First-principles data

Crystal & System & Method & Remark & Result \\
\hline
methylated amorphous SiO2 as a model for SiOCH, with 2.8 Si–CH3 nm⁻² and 1.4 OH nm⁻² & reaction C6H15Si* + H2 → C6H16Si + H* at a full inhibitor layer of butyl(dimethylamino)dimethylsilane (bound by SiMe2(nBu)(NMe2) + H* → SiC6H15* + C2H7N; 0.7 per nm²), 1.45 nm² cell & r2SCAN+rVV10 & this method missed its lab check on layers' densities and losses; one patch of a glass that a learned potential made; the slab may have a lower form & ΔE‡ (from the adsorbed state) 2.58 eV; transition-state level, with the zero of energy at the separated reactants 2.55 eV; energy change of reaction from isolated reactants to adsorbed products 1.08 eV; energy of the separated products relative to the separated reactants 1.66 eV; reaction energy for desorption of the gaseous product 0.58 eV \\
amorphous Al2O3 with 7.2 OH per nm², carrying the product of Mo(cht)(CO)3 → Mo(cht)(CO)2* + CO & reaction Mo(cht)(CO)2* + H2 → Mo(cht)(CO)2(H2) (which leaves the surface), 1.11 nm² cell & r2SCAN+rVV10 & not checked against measurements; one patch of a glass that a learned potential made; the slab has a lower form & ΔE‡ (from the adsorbed state) 0.82 eV; transition-state level, with the zero of energy at the separated reactants 0.69 eV; energy change of reaction from isolated reactants to adsorbed products 0.35 eV; energy of the separated products relative to the separated reactants 1.45 eV; reaction energy for desorption of the gaseous product 1.11 eV \\
(110)-oriented W surface carrying 50% of a monolayer of O in threefold hollows with 2×1 ordering & reaction HfCl4 → HfCl3* + Cl* (dissociative adsorption), 1.13 nm² cell & RPBE//r2SCAN+rVV10 & r2SCAN+rVV10 missed its lab check on barriers & transition-state energy relative to the adsorbed state 0.12 eV; ΔE‡ measured from the infinitely separated reactants 0.20 eV; ΔE‡_rev 0.04 eV; E_a,overall (largest energy increase from any state to a later one) 0.20 eV \\
Si(001)-(2×1) with all other surface sites capped by H & reaction H* + Br* → HBr(g) (recombinative desorption) at neighbouring atoms of two dimers in one row (Si-H and Ge-Br), 2.36 nm² cell & r2SCAN+rVV10 & this method missed its lab check on barriers; no saddle was found & barrier height 2.87 eV \\
Si3N4 (amorphous, surface NH2: 4.3 nm⁻², surface NH: 4.3 nm⁻²) & etch step (*N)2SiF2 + HF(g) + NH3(g) → (*N)SiF3 + *NH + NH3(g) (HF breaking the Si-N back bond, with NH3 as the proton's relay; once the site has reacted with 1 HF), at the Si that starts bonded to F at 1.59, F at 1.61, N at 1.73 and N at 1.75 Å, whose 1.75 Å bond breaks, 1.16 nm² cell & rev-vdW-DF2//r2SCAN+rVV10 & r2SCAN+rVV10 missed its lab check on barriers; a lower path may exist; its edge-sharing tetrahedra may be unusually reactive; one patch of a glass that a learned potential made; one site of one small amorphous model; the surface is metastable, as it has a lower form & intrinsic activation barrier (referenced to the adsorbed reactants) 1.24 eV; transition-state energy minus the sum of the isolated reactant energies 0.03 eV; E(TS) − E(adsorbed products) 1.72 eV \\
Ge(100)-(2×1), with one Cl on each dimer atom & etch step (*Ge)GeCl3 + Cl(g) → *Ge• + GeCl4(g) (Cl• breaking the last Ge-Ge back bond; once the site has reacted with 2 Cl2), 1.28 nm² cell & HSE06-D3(BJ)//r2SCAN+rVV10 with a ωB97M-V cluster correction & r2SCAN+rVV10 missed its lab check on barriers; includes the strain of a crowded layer; semilocal DFT tends to lower or remove radicals' barriers & ΔE‡ relative to the adsorbed state 0.51 eV \\
F-terminated Si(100)-(2×1) (one F per dimer atom) & etch step (*Si)SnF3 + HF(g) → *SiH + SnF4(g) (HF breaking the last Sn-Si back bond; once the site has reacted with 2 F2; Sn in place of the reacting Si atom), 1.18 nm² cell & rev-vdW-DF2//r2SCAN+rVV10 & r2SCAN+rVV10 missed its lab check on barriers & intrinsic activation barrier (referenced to the adsorbed reactants) 1.83 eV; transition-state energy minus the sum of the isolated reactant energies 1.46 eV \\
a-Si2N2O (NH2: 1.7 nm⁻², OH: 3.4 nm⁻², NH: 3.4 nm⁻²) & reaction O-H* + Si3H8 → O-SiH(SiH3)2* + H2, 1.18 nm² cell & rev-vdW-DF2//r2SCAN+rVV10 & r2SCAN+rVV10 missed its lab check on barriers; its edge-sharing tetrahedra may be unusually reactive; one patch of a glass that a learned potential made; the slab has a lower form & ΔE‡ (from the adsorbed state) 1.41 eV; transition-state level, with the zero of energy at the separated reactants 0.89 eV \\
TiN(100) (clean surface) & reaction [C5H4N]* + Ru(PhEt)(Et-chd) → [C5H4N]Ru(PhEt)* + Et-chd (Ru(PhEt)(Et-chd) = (1-ethyl-1,4-cyclohexadiene)(ethylbenzene)ruthenium) at a full inhibitor layer of pyridine (bound by pyridine → C5H4N* + ½ H2; 4.5 per nm²), less one molecule per cell,, 1.78 nm² cell & r2SCAN+rVV10 & not checked against measurements; from a constrained structure, not a true saddle; its electronic state is in doubt & ΔE‡ (from the adsorbed state) 5.28 eV \\
bare monoclinic HfO2(-111) & reaction AlMe3 → AlMe2* + Me* (dissociative adsorption), 1.31 nm² cell & HSE06-D3(BJ)//r2SCAN+rVV10 & r2SCAN+rVV10 missed its lab check on barriers & transition-state energy above the adsorbed reactants 0.53 eV; energy of the activated complex with the isolated reactants taken as zero -1.96 eV; barrier ΔE‡ to the back reaction 0.36 eV \\
OH-terminated amorphous TiO2 (4.1 OH nm⁻²) & reaction BuSH → SBu* + H* (by S-H scission; BuSH = butanethiol), 1.46 nm² cell & HSE06-D3(BJ)//r2SCAN+rVV10 & r2SCAN+rVV10 missed its lab check on barriers; one patch of a glass that a learned potential made & ΔE‡ (from the adsorbed state) 0.39 eV; transition-state level, with the zero of energy at the separated reactants -0.87 eV \\
otherwise clean GaN(11-20) & reaction NH2* → NH* + H* (decomposition of an adsorbed fragment; the group's H moves to a surface N atom that is three or more bonds from its site, and its N atom bonds to a surface Ga atom that is two bonds from its site) at two bonded surface atoms (Ga-NH2 and N-H), 1.14 nm² cell & RPBE//r2SCAN+rVV10 & r2SCAN+rVV10 missed its lab check on barriers & barrier height 1.71 eV; ΔE‡_rev 0.09 eV \\
bare Rh(111) & reaction AlMe2* → AlMe* + Me* (further dissociation; following AlMe3 → AlMe2* + Me*; the grafted Al is bonded to three Rh of the surface), 0.99 nm² cell & rev-vdW-DF2//r2SCAN+rVV10 & not checked against measurements; its electronic state is in doubt; r2SCAN+rVV10's magnetism here may be an artefact & barrier height 0.01 eV; ΔE‡_rev 0.04 eV \\
ScF3(100) at its fivefold site & ligand transfer F* + Hacac → acac* + HF, which hands acac to a top Sc atom (originally bonded to 5 F), 1.62 nm² cell & r2SCAN+rVV10 & this method missed its lab check on barriers; a higher saddle may lie on the way; a lower path may exist & ΔE‡ relative to the adsorbed state 0.92 eV; relative energy of the transition state, with the separated reactants as zero -0.98 eV; reverse reaction barrier with the products still adsorbed 0.86 eV; maximum energy climb along the path through desorption, from any state to a later one 1.03 eV \\
monoclinic ZrO2(-111), hydroxylated (4.5 bridging OH per nm²) & reaction SiMe2(NMe2)2 → SiMe2(NMe2)* + NMe2* (SiMe2(NMe2)2 = bis(dimethylamino)dimethylsilane), 1.33 nm² cell & optB88-vdW//r2SCAN+rVV10 & r2SCAN+rVV10 missed its lab check on barriers; a lower path may exist; includes a rearrangement of the surface & ΔE‡ (from the adsorbed state) 1.71 eV \\
4H-SiC(0001) covered with H & reaction SiH2(g) + H* → SiH3* (insertion in a surface bond) at a surface Si atom, 0.98 nm² cell & r2SCAN+rVV10 & not checked against measurements; no saddle was found & activation barrier relative to the start of the reaction pathway 0.00 eV \\
hydroxylated bixbyite In2O3(111) surface with a bridging OH density of 3.4 nm⁻² & reaction O-H* + InCp → O-In* + CpH (first ligand exchange), 1.78 nm² cell & RPBE//r2SCAN+rVV10 & r2SCAN+rVV10 missed its lab check on barriers; a higher saddle may lie on the way; a lower path may exist & transition-state energy relative to the adsorbed state 1.37 eV; ΔE‡ measured from the infinitely separated reactants 0.81 eV; reverse activation barrier measured from the adsorbed final state 0.69 eV \\
clean molybdenum (110) surface & reaction nPrCOOH → C4H7O* + O* + H* (in which further bonds part too; nPrCOOH = butanoic acid), 1.12 nm² cell & RPBE//r2SCAN+rVV10 & r2SCAN+rVV10 missed its lab check on barriers & ΔE‡ (from the adsorbed state) 0.65 eV; transition-state level, with the zero of energy at the separated reactants 0.25 eV \\
amorphous WO3 with 4.1 OH per nm² (a model of tungsten's native oxide) & reaction O-H* + Hf(NMe2)4 → O-Hf(NMe2)3* + HNMe2 (with further changes of bonds; Hf(NMe2)4 = tetrakis(dimethylamido)hafnium), 1.46 nm² cell & optB88-vdW//r2SCAN+rVV10 & r2SCAN+rVV10 missed its lab check on barriers; from a constrained structure, not a true saddle; one patch of a glass that a learned potential made & ΔE‡ (from the adsorbed state) 0.58 eV; transition-state level, with the zero of energy at the separated reactants -1.46 eV \\
bare Ir(111) & reaction HfCl4 → HfCl3* + Cl*, 1.02 nm² cell & r2SCAN+rVV10 & this method missed its lab check on barriers & ΔE‡ (from the adsorbed state) 0.51 eV; transition-state level, with the zero of energy at the separated reactants -1.78 eV \\
clean (10-10) facet of AlN & etch step *NH + HBr(g) → Br (on 1 Al) + *NH-H (HBr splitting its H-Br bond; once the site has reacted with 1 HBr), 0.93 nm² cell & rev-vdW-DF2//r2SCAN+rVV10 & not checked against measurements & intrinsic activation barrier (referenced to the adsorbed reactants) 0.37 eV; transition-state energy minus the sum of the isolated reactant energies -0.29 eV; backward activation energy E_a,b 1.82 eV \\
amorphous InGaZnO4 surface with 6.9 OH groups per square nanometer & reaction O-H* + BCl3 → O-BCl2* + HCl (first ligand exchange), 1.16 nm² cell & r2SCAN+rVV10 & this method missed its lab check on barriers; a higher saddle may lie on the way; one patch of a glass that a learned potential made; other bonds change too; the products lie above the transition state; the saddle covers only part of the step & transition-state energy above the adsorbed reactants 0.91 eV; energy of the activated complex with the isolated reactants taken as zero -1.51 eV; largest energy rise from any state to any later state along the reaction coordinate, including product desorption 1.39 eV \\
clean ruthenium (0001) surface & reaction Si(OH)(OtBu)3 → Si(OtBu)3* + OH* (Si(OH)(OtBu)3 = tris(tert-butoxy)(hydroxy)silane), 1.01 nm² cell & optB88-vdW//r2SCAN+rVV10 & r2SCAN+rVV10 missed its lab check on barriers; a lower path may exist; crowded by its periodic images & ΔE‡ (from the adsorbed state) 1.08 eV; transition-state level, with the zero of energy at the separated reactants -0.62 eV \\
otherwise unpassivated GaN(10-10) surface & reaction NH3(g) + CH3* → NH2* + CH4(g) (exchange with a surface group; the molecule's H atom bonds to the surface group's C atom, and the rest of the molecule stays on the surface) at a surface Al atom next to N, a neighbouring N bears H, 1.32 nm² cell & RPBE//r2SCAN+rVV10 & not checked against measurements & transition-state energy relative to the adsorbed state 1.32 eV; ΔE‡ measured from the infinitely separated reactants 0.29 eV; reverse activation barrier measured from the adsorbed final state 1.00 eV \\
hydroxylated wurtzite ZnO(0001), with 5.6 bridging OH per nm² & reaction O-GaEt2* + H2O → O-GaEt(OH)* + C2H6 (co-reactant's ligand exchange; following O-H* + GaEt3 → O-GaEt2* + C2H6; the grafted Ga is bonded to one O and one OH of the surface), 1.08 nm² cell & ωB97M-V//r2SCAN+rVV10 & r2SCAN+rVV10 missed its lab check on barriers; a higher saddle may lie on the way; the barrier may be largely the molecule's release from another site; the polar slab has an unscreened field; the saddle covers only a later part of the step & transition-state energy relative to the adsorbed state 1.65 eV; ΔE‡ measured from the infinitely separated reactants 0.34 eV; reverse activation barrier measured from the adsorbed final state 1.67 eV \\
bare AlN(10-10) surface & reaction In (adatom) + Al (top layer) → In (top layer) + Al (adatom) (an adatom's exchange into the top layer), 1.23 nm² cell & ωB97M-V//r2SCAN+rVV10 & not checked against measurements & barrier height 3.11 eV; ΔE‡_rev 0.88 eV \\
hydroxylated rutile SnO2(110) with 4.7 terminal OH and 4.7 bridging OH per nm² & reaction O-H* + SnCl4 → O-SnCl3* + HCl (first ligand exchange), 1.29 nm² cell & RPBE//r2SCAN+rVV10 & r2SCAN+rVV10 missed its lab check on barriers; a higher saddle may lie on the way; no saddle was found; sensitive to the slab's thickness & transition-state energy relative to the adsorbed state 0.40 eV; overall barrier height, largest energy difference between any state and a later, higher one, counting desorption 0.94 eV \\
hydrogenated amorphous silicon nitride (SiN:H) with 20% H (modelled as Si44N62H26) & reaction Si-N + H2S → Si-SH + H-N of one molecule with one Si-N bond, mean over 3 typical bonds & rev-vdW-DF2 on r2SCAN+rVV10 geometries & barely checked against measurements; the glass is a bond-switching model; probably about 0.2 eV too low, to judge by coupled cluster on molecules; many such bonds gave no path; at some sites the attacked bond doesn't fully break; at some sites a higher saddle may lie on the way & reaction barrier measured from the molecule's most stable state beside the bond 1.97 eV \\